Simulation summary

Ca2Zn2SiGe in P-6m2, neutral Zn vacancy (next to 3 Si), 24-atom cell by r2SCAN => avg. 1NN radial relaxation around the defect (+ outward, − inward) 0.031 Å, largest displacement of a host atom 0.074 Å
IrSn2 in Fm-3m, no. 225, (311)-oriented surface, slab thickness = 3.8 Å by r²SCAN+SOC => E_surf 1.11 J m-2